Compound; Symmetry; System; Method; Remark; Result; lab value
Al3USi; Cmmm; -; r2SCAN; -; net magnetic moment 0.00 μB per atom; -
Al3Sc with 3% Ta substituted for Sc; -; -; VASP (PBEsol), unrelaxed; -; "antiphase boundary energy on the glide plane 669 mJ/m²; antiphase boundary energy on the cross-slip plane 492 mJ/m²; change of the lattice constant by the solute -0.470 %"; -
TaC electrode on a bilayer dielectric of 1.4-nm-thick HfO2 and 0.4-nm-thick SiO2 with 2 nitrogen atom(s) in the oxygen plane and 3 ruthenium atom(s) in the contact plane; -; -; PBE; -; work of separation 4.19 J/m²; -
AsTe3; C2/m; without spin polarization; r2SCAN+rVV10; -; formation energy 0.03 eV per atom; -
half-Heusler BiNiLu; -; -; r2SCAN+rVV10; -; "density 11.64 g/cm³; energy above competing phases -90 meV/atom; cohesive energy 4.72 eV/atom"; -
Ca2CeO4; Pbam; -; r2SCAN; -; "density 4.66 g/cm³; energy above competing phases 39 meV/atom; cohesive energy 6.18 eV/atom"; -
BeGdB; P-6m2; -; r2SCAN; -; "density 6.75 g/cm³; energy above competing phases 158 meV/atom; cohesive energy 4.86 eV/atom; states at Fermi level 0.40 per eV per atom"; -
NbN(210) slab; Fm-3m; -; r2SCAN+rVV10; perhaps lowered by a distortion; surface energy 2.07 J/m²; -
AlMnCu2 Heusler alloy(100) slab; -; -; r2SCAN; -; "adsorption energy of Cl by the try's functional -1.69 eV; adsorption energy of OH by the try's functional -1.31 eV; adsorption energy of Cl less that of OH by the try's functional -0.39 eV"; -
Al3GaO6; Cm; -; r2SCAN; -; volume 9.6 Å³ per atom; -
NiAs-type NbS(11-20) slab; P6_3/mmc; -; PBE; -; work function 3.91 eV; -
BaHF; F-43m; -; HSE06; -; theoretical band gap 4.95 eV; -
SnO containing 10^19.7 Na atoms/cm³, grown at 475 °C and anion richness 1 (0 = anion-poor, 1 = anion-rich); -; -; VASP (PBEsol with hybrid band edges); -; "log10 of the holes per cm³ 19.61; log10 of the compensating charge per cm³ 15.52; supersaturation 0.290 eV"; -
Pd on Rh(100), at 410 K and 0.5 ML/s; -; -; PBE barriers and bonds in kinetic Monte Carlo; -; "log10 of the islands per cm² 12.83; seed left bare at 1 ML 18.7 %"; -
NiYLu; Pnma; -; r2SCAN; -; net magnetic moment 0.00 μB per atom; -
crystal of GaN grown under hydrogen at 10^0 bar, anion share 1 and a temperature of 700 °C, with magnesium doping of 10^19 per cm³; -; -; our DFT code (r2SCAN); hydrogen from H2 or its compound with the anion, whichever gives it the lower chemical potential; "Fermi level at 300 K 0.126 eV; acceptor level 0.218 eV"; -
BN: monolayer hexagonal BN with 2 O added, and 1 B and 2 N removed, structure 858040; -; -; our DFT code (PBEsol); -; energy from the start -0.69 eV; -
cubic SrF2; Fm-3m; -; r2SCAN+rVV10; -; "density 4.36 g/cm³; energy above competing phases -860 meV/atom; cohesive energy 5.52 eV/atom"; density = 4.24 g/cm³ (theoretical full density), cohesive energy = 5.28 eV per atom (heats of formation)
CeRbO2F; P4/mmm; -; r2SCAN+rVV10; -; "density 5.16 g/cm³; cohesive energy 5.63 eV/atom"; -
Pd2CaSb(110) slab; Fm-3m; -; r2SCAN; -; work function 2.99 eV; -
MoAs2(20-1) slab; C2/m; -; PET-MAD, on a structure that it relaxed and DFT didn't; -; "adsorption energy of C by a learned potential, which relaxed the structure 2.97 eV; adsorption energy of O by a learned potential, which relaxed the structure 0.76 eV; adsorption energy of C less that of O by a learned potential, which relaxed the structure 2.21 eV"; -
Tl2InGaF6; Fm-3m; -; r2SCAN+rVV10; -; "density-of-states mass of the electrons 1.82 mₑ; electron mass in the lightest direction 0.57 mₑ; electron mass in the heaviest direction 0.57 mₑ; electrons' distance to the next band at their edge 1.53 eV; density-of-states mass of the holes 9.94 mₑ; hole mass in the lightest direction 3.82 mₑ"; -
LiYF4; I41/a; -; r2SCAN+rVV10, averaged at 300 K; -; mean hole mass 11.44 mₑ; -
SrCrO3; P4/mmm; -; r2SCAN+U; -; volume 11.1 Å³ per atom; -
ScSbO3; Pnma; -; r2SCAN; -; formation energy -2.48 eV per atom; -
K4SiO4; C2/c; -; r2SCAN; -; "density 2.60 g/cm³; energy above competing phases -43 meV/atom; cohesive energy 4.37 eV/atom"; -
CuPt3B(0001) slab; P3m1; -; r2SCAN; -; surface energy 1.48 J/m²; -
TlKF2; P2_1/c; -; r2SCAN+rVV10; -; "density 5.95 g/cm³; energy above competing phases 30 meV/atom; cohesive energy 3.66 eV/atom"; -
Y2TlF7; Pmmn; -; r2SCAN; -; "density 5.03 g/cm³; energy above competing phases 34 meV/atom; cohesive energy 5.59 eV/atom"; -
MnIBr; P222_1; -; r2SCAN+rVV10; -; "largest atomic moment 4.30 μB; magnetisation 0.00 T; lead of parallel spins over the best other order -68 meV per magnetic atom"; -
Ti2MgS4; P3m1; -; vdW-DF-cx; -; volume 17.4 Å³ per atom; -
MgCaSi; P4/nmm; -; r2SCAN; -; "density 2.20 g/cm³; energy above competing phases 24 meV/atom; cohesive energy 3.31 eV/atom"; -